Simulation summary

Task: estimate the DFT-r2SCAN result for Si3B3N7 (space group R3).
Answer: enthalpy of formation -0.97 eV per atom

Task: estimate the r2SCAN+rVV10 result for BaBiTeS<sub>2</sub> (space group C2).
Answer: enthalpy of formation -1.15 eV per atom

Q: What does r2SCAN+rVV10 give for BaSb (space group Immm)?
A: The enthalpy of formation is -1.14 eV per atom.

Task: estimate the r2SCAN+U result for AlMoO<sub>4</sub> (space group C2/m).
Answer: enthalpy of formation -2.53 eV per atom

Q: What does DFT-r2SCAN give for BaGd<sub>2</sub>PtO<sub>5</sub> (space group P4/mbm)?
A: The enthalpy of formation is -2.90 eV per atom.

Task: estimate the DFT-HSE06 result for LuAgF<sub>4</sub> (space group Pnma).
Answer: enthalpy of formation -3.19 eV per atom

Q: What does DFT-HSE06 give for PbHgInF<sub>7</sub> (space group Cm)?
A: The enthalpy of formation is -2.18 eV per atom.

Task: estimate the DFT-r2SCAN result for ordered Cs<sub>0.6</sub>Na<sub>0.4</sub>Br (space group Pmmm).
Answer: enthalpy of formation -1.88 eV per atom